Calculated properties

reaction MoOCl3 + (CH3)3CNH2 → MoO((CH3)3CNH)Cl2 + HCl in the gas phase
functional: ωB97X-D3(BJ)
change in entropy from reactants to products at 298 K and 1 bar: -36.9 J/(mol K)
ZPE correction to ΔH_rxn: -11.0 kJ/mol

amorphous HfO2 with 6.7 OH per nm², reaction O-H* + InMe3 → O-InMe2* + CH4 (first ligand exchange), 1.19 nm² cell
functional: r2SCAN+rVV10
remark: not checked against measurements; one patch of a glass that a learned potential made
adsorption energy prior to reaction (negative values indicate binding): -1.17 eV
final-state energy with the by-product desorbed, referenced to the isolated reactants: -2.08 eV
ΔE from infinitely separated reactants to infinitely separated products for the best of the sites tested: -2.14 eV
reaction energy ΔEr before product desorption, referenced to the separated reactants: -2.28 eV
energy required to desorb the gaseous product: 0.19 eV

FeF3(01-12) at its fivefold site, reaction Fe* + 3 F* + Al(CH3)3(g) → Fe vacancy + FeF2(CH3)(g) + AlF(CH3)2(g) at a top Fe atom (originally bonded to 5 F), 1.33 nm² cell
functional: rev-vdW-DF2//r2SCAN+rVV10
remark: r2SCAN+rVV10 missed its lab check on which materials etch
net reaction energy per atom removed: 2.57 eV

aqueous etching reaction in which HF acts with H3PO4 to split the Si–N bond of Si(NHSiH3)2F-NHSiH3 (a model cluster for Si3N4), associative mechanism, 3 additional explicit waters, preformed etchant complex at 1 mol/L
functional: r2SCAN-D4/SMD//B3LYP-D4
remark: this method missed its lab check; another of the molecules may react from a side branch more easily; rough, as its top isn't a saddle; ωB97M-V's Si-N barriers are far below those from measured etch rates
largest free energy barrier at 25 °C measured from the reactants or any preceding minimum: 33.9 kJ/mol
log₁₀(k_TST/s⁻¹) per bond (25 °C, [preassociated etchant] = 1 M): 6.9

corundum (Al2O3), Ca_Al-v_O, charge +1, atom: Ca with 7 O at 2.10 to 2.87 Å, part of the defect
functional: DFT-r2SCAN
Ca Bader charge q (ground state): 1.51 e

Mn/W(211) (single adatom)
functional: DFT-PBEsol
remark: the same calculation in r2SCAN+rVV10 missed its lab check on barriers; the search for paths was incomplete; a saddle lies slightly off the traced path
Ea for hopping along the fast-diffusion direction: 0.469 eV
activation energy for adatom hopping in the second easiest direction: 1.576 eV
energy barrier for the exchange mechanism with a surface atom: 1.915 eV

TiSi (titanium silicide) (space group Pnma), vacancy-assisted Au migration, substituting for Ti, with an Ti vacancy partner, cell setting b < c < a
functional: optB86b-vdW on r2SCAN geometries
remark: the same calculation in r2SCAN missed its lab check
diffusion activation energy at constant vacancy concentration: 2.71 eV

a-Ga-Zn-O (cation ratio Ga:Zn = 1:2), O atom (bonded to 2 Ga and 2 Zn; 3.74 Å from the defect) at an O vacancy with one H 4.0 Å away (charge -1; as H on metal; the missing O was bonded to 1 Ga and 2 Zn; the metals nearest to the vacant site are Zn at 1.4 Å, Zn at 1.7 Å, Ga at 2.1 Å, Ga at 3.1 Å and Zn at 3.2 Å)
functional: HSE06 on r2SCAN geometries
remark: such values missed their lab check; a learned potential made the glass; metals trap two of the electrons, and in HSE06 such forms are almost never as stable as charge +1
nuclear quadrupole coupling constant C_Q of ¹⁷O: -3.99 MHz